Computed values

Compound; Space group; Case; Theory; Surface energy σ [J/m2]
AlNi2Tb2 (013) surface; Immm, no. 71; without spin polarization; r2SCAN meta-GGA; 1.40
Pd7Se2 (113) surface; P2_1/c, no. 14; -; r2SCAN meta-GGA; 0.99
ZnCu2GeTe3S (10-1) surface; Cm, no. 8; -; r2SCAN meta-GGA; 0.39
Al13Mn2 (101) surface; P-1, no. 2; -; r2SCAN meta-GGA; 1.11